DFT results

Within HSE06, Ag2GaAlO4 [C2/m, no. 12] is found to have a calculated electronic band gap of 2.44 eV.